## Rh₂CuIn (P4/mmm, tetragonal)
r2SCAN results
real part of the dielectric function at 633 nm: -1.9
Im(ε) at 633 nm: 20

## Gd₂AuAl₆Si₄ (R3̄m, rhombohedral)
r2SCAN results
real part of the dielectric function at 633 nm: 7.9
Im(ε) at 633 nm: 19